ordered Ge$_{0.5}$Si$_{0.5}$O$_{2}$ [C2/c, no. 15], compare: mixture | LDA against the same mixture relaxed again | LDA decomposition energy (compound minus competing-phase mixture) 86 meV per atom
Sr$_{7}$PtSn$_{8}$O$_{24}$ [P4mm, no. 99], compare: mixture | LDA against the same mixture relaxed again | LDA decomposition energy (compound minus competing-phase mixture) 64 meV per atom
CoMn$_{3}$MoN$_{5}$ [P6$_{3}$mc, no. 186], compare: mixture | LDA against the same mixture relaxed again | LDA decomposition energy (compound minus competing-phase mixture) -62 meV per atom
K$_{2}$Ba$_{5}$F$_{12}$ [R$\bar{3}$m, no. 166], compare: mixture | LDA against the same mixture relaxed again | LDA decomposition energy (compound minus competing-phase mixture) 27 meV per atom
Ti$_{5}$Ta$_{3}$N$_{8}$ [Im$\bar{3}$m, no. 229], compare: mixture | LDA against the same mixture relaxed again | LDA decomposition energy (compound minus competing-phase mixture) 73 meV per atom
Y2Hf3Te2 [I4/mmm], compare: mixture | LDA against the same mixture relaxed again | LDA decomposition energy (compound minus competing-phase mixture) 49 meV per atom
TaAu$_{2}$ [I4/mmm, no. 139], compare: mixture | LDA against the same mixture relaxed again | LDA decomposition energy (compound minus competing-phase mixture) -12 meV per atom
LaCo3Ni2 [P6/mmm], compare: mixture | LDA against the same mixture relaxed again | LDA decomposition energy (compound minus competing-phase mixture) 83 meV per atom
Al$_{2}$Si$_{2}$O$_{7}$ [P2$_{1}$/c, no. 14], compare: mixture | LDA against the same mixture relaxed again | LDA decomposition energy (compound minus competing-phase mixture) 39 meV per atom
W$_{4}$Mo$_{4}$Re$_{3}$Si$_{22}$ [C2/m, no. 12], compare: mixture | LDA against the same mixture relaxed again | LDA decomposition energy (compound minus competing-phase mixture) 24 meV per atom
ZrAl2Ge [I4/mmm], compare: mixture | LDA against the same mixture relaxed again | LDA decomposition energy (compound minus competing-phase mixture) 10 meV per atom
Sr$_{3}$Y$_{8}$CuF$_{32}$ [Cm, no. 8], compare: mixture | LDA against the same mixture relaxed again | LDA decomposition energy (compound minus competing-phase mixture) 64 meV per atom